DFT results

formula, case, method, remark, result
N(CH3)4⁺-assisted Si–O cleavage by aqueous OH⁻ in the Si(OH)2F-OSi(OH)3 model of SiO2, associative route in 1 M pre-associated etchant with 3 extra explicit solvent waters, LC-ωPBE-D3(BJ)/SMD//B3LYP-D4, this method missed its lab check; the change with temperature is unreliable, log10 of the per-bond transition state theory rate in s⁻¹ at 80 °C with 1 M preformed etchant complex 5.7
Si–Si bond cleavage by HF in water at the (100)-like SiH2-Si edge site of the H-terminated Si10 cage cluster, "reactants plus 3 explicit H2O, etchant conc. 1 M, direct non-adduct route", r²SCAN-D4/SMD//B3LYP-D4, this method missed its lab check; the change with temperature is unreliable, "log10 k (Eyring, per bond, k in s⁻¹, 80 °C, 1 M etchant) -4.3"
aqueous cleavage of the Ge-O bond of GeH(GeH3)2-OH (a cluster model of germanium) by F⁻, "microsolvated by 3 extra waters, 1 mol/L etchant, associative route", LC-ωPBE-D3(BJ)/SMD//B3LYP-D4, "this method missed its lab check; the change with temperature is unreliable; rough, as its top isn't a saddle", "log10 k (Eyring, per bond, k in s⁻¹, 80 °C, 1 M etchant) -1.9"
Si–O bond cleavage in Si(OH)3-OSiH3 (a cluster model of SiO2) by HF2⁻ in aqueous solution, "1 further explicit water, etchant at 1 mol/L, associative path", DLPNO-CCSD(T)/CBS//B3LYP-D4 plus ωB97M-V/SMD solvation, "this method missed its lab check; the change with temperature is unreliable; with so few waters the separated reactants lie too high, so the etchant seems too reactive", "log10 k (Eyring, per bond, k in s⁻¹, 80 °C, 1 M etchant) 5.3"
Si–Si bond oxidation in Si(SiH3)(OH)F-SiH3 (Si cluster model) by aqueous HO2⁻, "explicit solvation by 3 extra waters, 1 molar etchant, oxidation in more than one elementary step", r²SCAN-D4/SMD//B3LYP-D4, this method missed its lab check; the change with temperature is unreliable, "log10 k (Eyring, per bond, k in s⁻¹, 80 °C, 1 M etchant) 7.2"
the aqueous cleavage of the Al-N bond of Al(OH)2(H2O)-NHAl(OH)2(H2O) (a cluster model of AlN) by acid hydrolysis with H3O⁺, "3 further explicit waters, etchant at 1 mol/L, hydrolysis", DLPNO-CCSD(T)/CBS//B3LYP-D4 plus ωB97M-V/SMD solvation, "this method missed its lab check; the change with temperature is unreliable; the metal has fewer neighbors than in many solids, so may react far more easily than its film; the metal may hold too few waters; ωB97M-V's barriers on metals are below measured ones; forms with a further bridge, which can be much lower, were left out", "log10 k (Eyring, per bond, k in s⁻¹, 80 °C, 1 M etchant) 3.4; log10 k (Eyring, per bond, k in s⁻¹, 160 °C, 1 M etchant) 4.7"
"Al silicate Al-O scission by HF2⁻ (Al(OH)2(H2O)-OSi(OH)3 cluster, aqueous phase)", "3 additional explicit H₂O, etchant at 1 mol L⁻¹, path starting with binding of the new group at the metal center", PBE0-D3(BJ)/SMD//B3LYP-D4, "this method missed its lab check; the change with temperature is unreliable; the metal has fewer neighbors than in many solids, so may react far more easily than its film; the metal may hold too few waters; ωB97M-V's barriers on metals are below measured ones; forms with a further bridge, which can be much lower, were left out", "log10 k (Eyring, per bond, k in s⁻¹, 80 °C, 1 M etchant) 4.2"
rupture by the aqueous HF2⁻ anion of the silicon-silicon bond in the Si(OSiH3)2(SiH3)-SiH3 cluster used to model silicon covered by its native oxide, "microsolvated by 3 extra waters, 1 mol/L etchant, associative route", r²SCAN-D4/SMD//B3LYP-D4, "this method missed its lab check; the change with temperature is unreliable; B3LYP-D4 and ωB97M-V disagree, so the saddle may be misplaced", "log10 k (Eyring, per bond, k in s⁻¹, 80 °C, 1 M etchant) 2.5"
Si–O bond cleavage in Si(OH)3-OSiF3 (a cluster model of SiO2) by H3PO4 in aqueous solution, "microsolvated by 3 extra waters, 1 mol/L etchant, associative route", LC-ωPBE-D3(BJ)/SMD//B3LYP-D4, this method missed its lab check; the change with temperature is unreliable, "log10 k (Eyring, per bond, k in s⁻¹, 80 °C, 1 M etchant) 0.8; log10 k (Eyring, per bond, k in s⁻¹, 160 °C, 1 M etchant) 0.9"
cleavage of the Si–N bond of the silicon nitride cluster model Si(NHSiH3)(NH2)2-NHSiH3 by H3PO4 in aqueous solution, "microsolvated by 3 extra waters, 1 mol/L etchant, associative route", PBE0-D3(BJ)/SMD//B3LYP-D4, "this method missed its lab check; the change with temperature is unreliable; probably overstates the barrier, as another protonated group would leave first; ωB97M-V's Si-N barriers are far below those from measured etch rates", "log10 k (Eyring, per bond, k in s⁻¹, 80 °C, 1 M etchant) 6.1; log10 k (Eyring, per bond, k in s⁻¹, 160 °C, 1 M etchant) 7.1"
"aqueous cleavage of the Si-H bond of Si-H at a corner of a ten-atom cage cut from silicon and capped with H, as on a (111) face (a cluster model of silicon) by F⁻", "microsolvated by 3 extra waters, 1 mol/L etchant, associative route", LC-ωPBE-D3(BJ)/SMD//B3LYP-D4, this method missed its lab check; the change with temperature is unreliable, "log10 k (Eyring, per bond, k in s⁻¹, 80 °C, 1 M etchant) -10.6"
oxidative attack of H2O2 together with HCl on the Si–Si bond of the silicon model cluster Si(OH)3-SiH3 in water, "3 additional explicit water molecules, 1 M preassociated etchant, stepwise oxidation", PBE0-D3(BJ)/SMD//B3LYP-D4, this method missed its lab check; the change with temperature is unreliable, log10 of the per-bond transition state theory rate in s⁻¹ at 80 °C with 1 M preformed etchant complex 0.2
aqueous cleavage of the Al-O bond of Al(OH)2(H2O)-OSi(OH)3 (a cluster model of a silicate of Al) by HF2⁻ with NH4⁺, "pathway with the new ligand coordinating to the metal first, 3 additional explicit waters, preformed etchant complex at 1 mol/L", PBE0-D3(BJ)/SMD//B3LYP-D4, "this method missed its lab check; the change with temperature is unreliable; the metal has fewer neighbors than in many solids, so may react far more easily than its film; the metal may hold too few waters; ωB97M-V's barriers on metals are below measured ones; forms with a further bridge, which can be much lower, were left out", log10 of the per-bond transition state theory rate in s⁻¹ at 80 °C with 1 M preformed etchant complex 3.7
aqueous cleavage of the Si-O bond of SiF2-O in the ring SiF2O(SiH2O)2 (a cluster model of strained SiO2) by water (helped by H3PO4), "microsolvated by 3 extra waters, 1 mol/L etchant, associative route", r²SCAN-D4/SMD//B3LYP-D4, this method missed its lab check; the change with temperature is unreliable, "log10 k (Eyring, per bond, k in s⁻¹, 80 °C, 1 M etchant) 4.2; log10 k (Eyring, per bond, k in s⁻¹, 160 °C, 1 M etchant) 3.8"
Si-Si scission by OH⁻(aq) (Si model cluster: Si(OH)2F-SiH3), "microsolvated by 3 extra waters, 1 mol/L etchant, associative route", ωB97M-V/C-PCM//B3LYP-D4, this method missed its lab check; the change with temperature is unreliable, "log10 k (Eyring, per bond, k in s⁻¹, 80 °C, 1 M etchant) 7.0"
"Si(OSiH3)2(OH)-NHSiH3 + HF2⁻ reaction in water (Si–N cleavage, silicon oxynitride cluster model)", "microsolvated by 3 extra waters, 1 mol/L etchant, associative route", r²SCAN-D4/SMD//B3LYP-D4, this method missed its lab check; the change with temperature is unreliable; a lower path may exist; ωB97M-V's Si-N barriers are far below those from measured etch rates, "log10 k (Eyring, per bond, k in s⁻¹, 80 °C, 1 M etchant) 3.9"
HF attack on a Ge(OH)3-OSiH3 cluster representing oxidized SiGe with Ge–O bond rupture in aqueous medium, "microsolvated by 3 extra waters, 1 mol/L etchant, associative route", ωB97M-V/C-PCM//B3LYP-D4, this method missed its lab check; the change with temperature is unreliable, "log10 k (Eyring, per bond, k in s⁻¹, 80 °C, 1 M etchant) 5.5"
aqueous oxidation of the Si-C bond of SiF3-CH3 (a cluster model of a low-k organosilicate) by peracetic acid, "explicit solvation by 3 extra waters, 1 molar etchant, oxidation in more than one elementary step", ωB97M-V/C-PCM//B3LYP-D4, "this method missed its lab check; the change with temperature is unreliable; probably too high, as this functional overestimates saddles with a long O-O bond", "log10 k (Eyring, per bond, k in s⁻¹, 80 °C, 1 M etchant) -12.2"
the aqueous cleavage of the Al-N bond of [Al(OH)3-NH2]⁻ (a cluster model of AlN in an alkali) by HF, "3 further explicit waters, etchant at 1 mol/L, a path on which the metal first binds the new group", LC-ωPBE-D3(BJ)/SMD//B3LYP-D4, "this method missed its lab check; the change with temperature is unreliable; the metal has fewer neighbors than in many solids, so may react far more easily than its film; the metal may hold too few waters; ωB97M-V's barriers on metals are below measured ones", "log10 k (Eyring, per bond, k in s⁻¹, 80 °C, 1 M etchant) 10.6"
aqueous cleavage of the Si-O bond of Si(CH3)3-OSi(OH)3 (a cluster model of a silylated oxide or low-k film) by water, "in neat water with 3 additional explicit waters, direct route without adduct formation", LC-ωPBE-D3(BJ)/SMD//B3LYP-D4, this method missed its lab check; the change with temperature is unreliable, "log₁₀(k_TST/s⁻¹) per bond (pure H₂O, 80 °C) -10.5; log₁₀(k_TST/s⁻¹) per bond (pure H₂O, 160 °C) -7.7"
aqueous cleavage of the Si-F bond of Si(OH)3-F by water (helped by NH4⁺), "microsolvated by 3 extra waters, 1 mol/L etchant, associative route", r²SCAN-D4/SMD//B3LYP-D4, this method missed its lab check; the change with temperature is unreliable, "log10 k (Eyring, per bond, k in s⁻¹, 80 °C, 1 M etchant) 1.7"
F⁻-assisted hydrolysis of the Si–Si bond in the silicon cluster model SiH2(SiH3)-SiH3 in aqueous solution, "reactants plus 3 explicit H2O, etchant conc. 1 M, direct non-adduct route", ωB97M-V/C-PCM//B3LYP-D4, "this method missed its lab check; the change with temperature is unreliable; rough, as its top isn't a saddle", "log10 k (Eyring, per bond, k in s⁻¹, 80 °C, 1 M etchant) -3.4"
the aqueous cleavage of the Ti-N bond of Ti(OH)3-NH2 (a cluster model of the oxidised surface of a nitride of Ti) by HCl, "3 further explicit waters, etchant at 1 mol/L, its parts already together, a path on which the metal first binds the new group", ωB97M-V/C-PCM//B3LYP-D4, "this method missed its lab check; the change with temperature is unreliable; a lower path may exist; the metal has fewer neighbors than in many solids, so may react far more easily than its film; the metal may hold too few waters; ωB97M-V's barriers on metals are below measured ones", log10 of the per-bond transition state theory rate in s⁻¹ at 80 °C with 1 M preformed etchant complex -3.9
aqueous cleavage of the Si-O bond of Si(OH)3-OH by two HF, associative route in 1 M pre-associated etchant with 3 extra explicit solvent waters, LC-ωPBE-D3(BJ)/SMD//B3LYP-D4, this method missed its lab check; the change with temperature is unreliable, log10 of the per-bond transition state theory rate in s⁻¹ at 80 °C with 1 M preformed etchant complex 2.3
Si–O bond cleavage in Si(OSiH3)(OH)2-OSiH3 (a cluster model of SiO2) by HF in aqueous solution, "microsolvated by 4 extra waters, 1 mol/L etchant, associative route", r²SCAN-D4/SMD//B3LYP-D4, this method missed its lab check; the change with temperature is unreliable, "log10 k (Eyring, per bond, k in s⁻¹, 80 °C, 1 M etchant) 3.6"
Si-O bond-breaking step in wet etching of SiO2 (modeled by the Si(OSiH3)2F-OSiH3 cluster) by liquid water, associative reaction in pure water with 3 more waters included explicitly, r²SCAN-D4/SMD//B3LYP-D4, this method missed its lab check; the change with temperature is unreliable, "log₁₀(k_TST/s⁻¹) per bond (pure H₂O, 80 °C) 3.7; log₁₀(k_TST/s⁻¹) per bond (pure H₂O, 160 °C) 3.7"
"aqueous Si(OH)2F-OSiH3 + F⁻ reaction (Si–O cleavage, SiO2 cluster model)", "microsolvated by 3 extra waters, 1 mol/L etchant, associative route", r²SCAN-D4/SMD//B3LYP-D4, this method missed its lab check; the change with temperature is unreliable, "log10 k (Eyring, per bond, k in s⁻¹, 80 °C, 1 M etchant) 4.2"
aqueous cleavage of the Si-O bond of Si(CH2SiH3)(OH)2-OSiH3 (a cluster model of a low-k film or a silane's monolayer) by H3PO4, "microsolvated by 3 extra waters, 1 mol/L etchant, associative route", ωB97M-V/C-PCM//B3LYP-D4, this method missed its lab check; the change with temperature is unreliable, "log10 k (Eyring, per bond, k in s⁻¹, 80 °C, 1 M etchant) -2.2; log10 k (Eyring, per bond, k in s⁻¹, 160 °C, 1 M etchant) -1.6"
aqueous oxidation of the Si-H bond of Si(NH2)3-H (a cluster model of hydrogen-rich nitride or polysilazane) by peracetic acid, "explicit solvation by 3 extra waters, 1 molar etchant, oxidation in more than one elementary step", LC-ωPBE-D3(BJ)/SMD//B3LYP-D4, "this method missed its lab check; the change with temperature is unreliable; probably overstates the barrier, as another protonated group would leave first", "log10 k (Eyring, per bond, k in s⁻¹, 80 °C, 1 M etchant) 2.7"
the aqueous cleavage of the Ge-Si bond of Ge(SiH3)F2-SiH3 (a cluster model of SiGe) by HF, "3 further explicit waters, etchant at 1 mol/L, direct path with no adduct", LC-ωPBE-D3(BJ)/SMD//B3LYP-D4, this method missed its lab check; the change with temperature is unreliable; ωB97M-V's barriers for Ge and SiGe are far above those from measured etch rates, "log10 k (Eyring, per bond, k in s⁻¹, 80 °C, 1 M etchant) -14.1"
"breaking of the Mo-O bond in a cluster model of MoO3, MoO2(OH)-OMoO2OH, by HF with H3O⁺ participation in the aqueous phase", "pathway with the new ligand coordinating to the metal first, 3 additional explicit waters, preformed etchant complex at 1 mol/L", PBE0-D3(BJ)/SMD//B3LYP-D4, "this method missed its lab check; the change with temperature is unreliable; rough, as its top isn't a saddle; B3LYP-D4 and ωB97M-V disagree, so the saddle may be misplaced; the metal has fewer neighbors than in many solids, so may react far more easily than its film; the metal may hold too few waters; ωB97M-V's barriers on metals are below measured ones; forms with a further bridge, which can be much lower, were left out", log10 of the per-bond transition state theory rate in s⁻¹ at 80 °C with 1 M preformed etchant complex 6.1
"Si-O bond breaking by F⁻ (aqueous, SiO_xN_y cluster model SiF3-OSi(NH2)3)", "microsolvated by 3 extra waters, 1 mol/L etchant, associative route", LC-ωPBE-D3(BJ)/SMD//B3LYP-D4, this method missed its lab check; the change with temperature is unreliable, "log10 k (Eyring, per bond, k in s⁻¹, 80 °C, 1 M etchant) 5.0"